Computed values

Hg3H2As2O8 [C2/c] / r²SCAN+rVV10 / heat of formation -1.02 eV per atom
SrAl₂Sb₂ [R-3m] / r²SCAN+rVV10 / heat of formation -0.56 eV per atom
AuSb₂ [Pnnm] / r²SCAN+rVV10 / heat of formation -0.03 eV per atom; vs experiment: AuSb2 (Pa-3): formation enthalpy = -19.5 kJ/mol (298 K)
CuRhVS₄ [Imma] / r²SCAN / heat of formation -0.79 eV per atom